First-principles data

Task: estimate the PBEsol+DMFT at 600 K with a fixed double counting result for Co3Si (space group P63/mmc, #194) (double counting: fixed, kelvin: 600).
Answer: DMFT magnetic-ion character of the band-edge states (lesser of the two edge values, 0 if there is no gap or a broad band defines it) 0.0 %

Task: estimate the PBEsol+DMFT at 600 K with a fixed double counting result for MnFeCo2 (space group Fm-3m, #225) (double counting: fixed, kelvin: 600).
Answer: DMFT magnetic-ion character of the band-edge states (lesser of the two edge values, 0 if there is no gap or a broad band defines it) 0.0 %